First-principles data

DFT (r2SCAN) predicts that La$_2$PtIn$_3$ (space group P6$_3$/mmc) has a shear modulus of 39.1 GPa, an elastic modulus (E) of 101 GPa, a Poisson's ratio σ of 0.28, a density of 9.17 g/cc, a B of 77.8 GPa and a universal anisotropy factor A$_U$ of 0.01. DFT (r2SCAN) gives Fe$_6$NiGaN$_2$ (space group Fm$\bar{3}$m) a reflectance (λ = 450 nm) of 47 %, a reflectance (λ = 550 nm) of 46 %, a reflectance (λ = 633 nm) of 45 % and a reflectance (λ = 650 nm) of 45 %.